Calculated properties

When TaRh₂ (C2/m, #12) is calculated with r2SCAN, the shortest interatomic distance involving Rh is 2.669 Å.